DFT results

rev-vdW-DF2 gives subsurface interstitial N under the Al-terminated NiAl(100) surface (1.5 N atoms/nm², most stable site 2.15 to 4.3 Å deep) (remark: this method missed its lab check on pure metals) an energy relative to adsorbed N of 2.59 eV.